PBEsol run on N2RbV (Fd-3m, #227) finished: lowest zone-center optical phonon frequency (negative if imaginary) = -107.5 cm⁻¹, birefringence Δn (ne − no) = 0.000
PBEsol run on Hf2Mo (C2/m, #12) finished: lowest zone-center optical phonon frequency (negative if imaginary) = 92.88 cm⁻¹
HSE06 run on PtNi2Ge4 (R-3m) finished: lowest zone-center optical phonon frequency (negative if imaginary) = 63.16 cm⁻¹
MACE-MPA-0+D3(BJ) (machine-learned potential) run on Br6Cu2Te (R-3, #148) finished: lowest zone-center optical phonon frequency (negative if imaginary) = 40.00 cm⁻¹
MACE-MPA-0 (machine-learned potential) run on AsBa2BiSn (Cmc2_1, #36) finished: lowest zone-center optical phonon frequency (negative if imaginary) = 34.03 cm⁻¹
rVV10 run on CS2 (P42/mnm), at 4.5 GPa finished: lowest zone-center optical phonon frequency (negative if imaginary) = 91.82 cm⁻¹
PET-MAD-S 1.6 (machine-learned potential) run on CaLaAgSSe2 (Cmcm) finished: lowest zone-center optical phonon frequency (negative if imaginary) = 49.90 cm⁻¹
PET-OMAD-S (machine-learned potential) run on SnTe5Zn4 (R-3m, #166) finished: lowest zone-center optical phonon frequency (negative if imaginary) = 18.28 cm⁻¹
SevenNet-l3i5 (machine-learned potential) run on FeMn2Si (F-43m, #216) finished: lowest zone-center optical phonon frequency (negative if imaginary) = 153.5 cm⁻¹
PBEsol run on Al4InIr5 (P4/mmm, #123) finished: lowest zone-center optical phonon frequency (negative if imaginary) = 49.26 cm⁻¹
MACE-MPA-0 (machine-learned potential) run on GaGdPd (P-62m, #189) finished: lowest zone-center optical phonon frequency (negative if imaginary) = 72.11 cm⁻¹
r2SCAN run on ThCr2Si2-type As2BaPd2 finished: lowest zone-center optical phonon frequency (negative if imaginary) = -37.72 cm⁻¹